First-principles data

1. BAsO4 (P2/c): DFT (r2SCAN) theoretical least direct gap 5.19 eV